Simulation summary

The 193Ir Mössbauer spectrum of Y2CoIrGa4 [Amm2] was studied in r²SCAN, where its iridium quadrupole splitting Δ equals -1.57 mm/s, its electric field gradient Vzz at Ir equals -9.03 ×10²¹ V/m² and its η of the EFG at Ir equals 0.90.
The 193Ir Mössbauer resonance in Cu3IrY4 [Pmm2, #25] was studied in r²SCAN, where its iridium quadrupole splitting Δ equals -2.58 mm/s, its electric field gradient Vzz at Ir equals -16.5 ×10²¹ V/m² and its η of the EFG at Ir equals 0.29.
Within r²SCAN, the 193Ir Mössbauer resonance in GaZn2IrSc4 [R-3m, #166] is found to have an iridium quadrupole splitting Δ of 0.63 mm/s, an electric field gradient Vzz at Ir of 4.08 ×10²¹ V/m² and a η of the EFG at Ir of 0.00.
The 193Ir Mössbauer resonance in Ir2La3Ge4 [C2/m, #12] was studied in r²SCAN, where its iridium quadrupole splitting Δ equals 1.90 mm/s, its electric field gradient Vzz at Ir equals 11.8 ×10²¹ V/m² and its η of the EFG at Ir equals 0.49.
The 193Ir Mössbauer resonance in PtPdIrRh [R3m, #160] was studied in r²SCAN, where its iridium quadrupole splitting Δ equals 1.07 mm/s, its electric field gradient Vzz at Ir equals 6.91 ×10²¹ V/m² and its η of the EFG at Ir equals 0.00.
Within r²SCAN, the 193Ir Mössbauer resonance in IrNi3Hf4 [Pm, #6] is found to have an iridium quadrupole splitting Δ of 3.64 mm/s, an electric field gradient Vzz at Ir of 21.2 ×10²¹ V/m² and a η of the EFG at Ir of 0.84.
Within r²SCAN, the 197Au Mössbauer resonance in Al4AuAg3La2 [P-4m2, #115] is found to have a gold quadrupole splitting Δ of -1.16 mm/s, an electric field gradient Vzz at Au of -10.9 ×10²¹ V/m² and a η of the EFG at Au of 0.00.
Within r²SCAN, the 193Ir Mössbauer resonance in IrCoTa [P63/mmc, #194] is found to have an iridium quadrupole splitting Δ of -2.03 mm/s, an electric field gradient Vzz at Ir of -13.2 ×10²¹ V/m² and a η of the EFG at Ir of 0.00.
Within r2SCAN+rVV10, the 193Ir Mössbauer spectrum of IrV5Te12 [Cm] is found to have an iridium quadrupole splitting Δ of -0.80 mm/s, an electric field gradient Vzz at Ir of -4.88 ×10²¹ V/m² and a η of the EFG at Ir of 0.61.
The 193Ir Mössbauer resonance in Ga3Ir2Hf3 [P-62m, #189] was studied in r²SCAN, where its iridium quadrupole splitting Δ equals 3.72 mm/s, its electric field gradient Vzz at Ir equals 24.1 ×10²¹ V/m² and its η of the EFG at Ir equals 0.00.
Within r²SCAN, the 193Ir Mössbauer resonance in AuIr2Mg3La3 [P-62m, #189] is found to have an iridium quadrupole splitting Δ of 2.66 mm/s, an electric field gradient Vzz at Ir of 17.3 ×10²¹ V/m² and a η of the EFG at Ir of 0.00.
The 193Ir Mössbauer spectrum of HoIrGe [Pnma] was studied in r²SCAN, where its iridium quadrupole splitting Δ equals 2.44 mm/s, its electric field gradient Vzz at Ir equals 14.0 ×10²¹ V/m² and its η of the EFG at Ir equals 0.92.
Within r²SCAN, the 193Ir Mössbauer resonance in IrFeO4 [P2/c, #13] is found to have an iridium quadrupole splitting Δ of 1.60 mm/s, an electric field gradient Vzz at Ir of 9.06 ×10²¹ V/m² and a η of the EFG at Ir of 0.97.
The 193Ir Mössbauer spectrum of LaRuIrB2 [I-4m2] was studied in r²SCAN, where its iridium quadrupole splitting Δ equals 6.48 mm/s, its electric field gradient Vzz at Ir equals 42.0 ×10²¹ V/m² and its η of the EFG at Ir equals 0.00.
Within r²SCAN, the 193Ir Mössbauer resonance in Ir3CaGe2 [P6/mmm, #191] is found to have an iridium quadrupole splitting Δ of 1.84 mm/s, an electric field gradient Vzz at Ir of 11.9 ×10²¹ V/m² and a η of the EFG at Ir of 0.13.
Within r²SCAN, the 197Au Mössbauer resonance in AuCuPtLa2 [P21/m, #11] is found to have a gold quadrupole splitting Δ of -2.37 mm/s, an electric field gradient Vzz at Au of -19.6 ×10²¹ V/m² and a η of the EFG at Au of 0.95.
Within r²SCAN, the 197Au Mössbauer resonance in AuPt3Sc2Si4 [P-4m2, #115] is found to have a gold quadrupole splitting Δ of -0.45 mm/s, an electric field gradient Vzz at Au of -4.26 ×10²¹ V/m² and a η of the EFG at Au of 0.00.
Within r²SCAN, the 197Au Mössbauer resonance in Sn2Au [I4/mcm, #140] is found to have a gold quadrupole splitting Δ of 0.79 mm/s, an electric field gradient Vzz at Au of 7.42 ×10²¹ V/m² and a η of the EFG at Au of 0.00.
The 193Ir Mössbauer resonance in Ir2NbZrCa [I-4m2, #119] was studied in r²SCAN, where its iridium quadrupole splitting Δ equals -3.82 mm/s, its electric field gradient Vzz at Ir equals -24.3 ×10²¹ V/m² and its η of the EFG at Ir equals 0.33.
The 193Ir Mössbauer resonance in Al4IrCa [Pmma, #51] was studied in r²SCAN, where its iridium quadrupole splitting Δ equals -1.09 mm/s, its electric field gradient Vzz at Ir equals -6.72 ×10²¹ V/m² and its η of the EFG at Ir equals 0.58.
The 197Au Mössbauer resonance in VAuTe4 [P2/m, #10] was studied in r2SCAN+rVV10, where its gold quadrupole splitting Δ equals 2.81 mm/s, its electric field gradient Vzz at Au equals 26.1 ×10²¹ V/m² and its η of the EFG at Au equals 0.33.
Within r²SCAN, the 193Ir Mössbauer resonance in Ir2Ag3LiO6 [C2/m, #12] is found to have an iridium quadrupole splitting Δ of -0.72 mm/s, an electric field gradient Vzz at Ir of -4.27 ×10²¹ V/m² and a η of the EFG at Ir of 0.74.
Within r²SCAN, the 197Au Mössbauer resonance in AuK2H3 [C2/c, #15] is found to have a gold quadrupole splitting Δ of 8.73 mm/s, an electric field gradient Vzz at Au of 78.3 ×10²¹ V/m² and a η of the EFG at Au of 0.56.
The 193Ir Mössbauer resonance in Pd2IrCa8 [Cm, #8] was studied in r²SCAN, where its iridium quadrupole splitting Δ equals -1.00 mm/s, its electric field gradient Vzz at Ir equals -6.46 ×10²¹ V/m² and its η of the EFG at Ir equals 0.11.